First-principles data

Calculations on GeSi<sub>2</sub>O<sub>6</sub> (C2/c) (on the lattice of SnSi2O6) with r2SCAN yield a theoretical smallest direct gap of 3.635 eV.
With GFN1-xTB (tight binding), we obtain for GaAlP<sub>2</sub> (gallium aluminum phosphide) (P-4m2) (+1% biaxial strain in the (001) plane) a volume of 22.2 Å³/atom.
Calculations on AuAlO<sub>2</sub> (gold aluminum oxide) (P3m1) with LAK yield a theoretical band gap of 0.00 eV.
With SCAN, we obtain for Ge<sub>2</sub>Al<sub>2</sub>Te<sub>5</sub> (P-3m1) (at 4 GPa) (remark: doubtful) a density of states within about 0.2 eV of the Fermi level of 0.138 states/eV per atom.